hafnium (P6_3/mmc), Co at an interstitial site (Co_i) by RPBE on r²SCAN geometries (remark: not checked against measurements) -> solution energy of Co relative to bulk Co 1.21 eV
gas-phase reaction Al(Me-amd)I2 → Al(CH3)I2 + CH3NCNCH3, Me-amd: N,N'-dimethylacetamidinate by r²SCAN-D4//PBE0-D3(BJ) (remark: the same calculation in ωB97M-V missed its lab check on main-group barriers; the saddle lies below the separated products; a bond opens before this saddle, over an unknown barrier) -> ΔH‡ at 298 K for one step 235.6 kJ mol⁻¹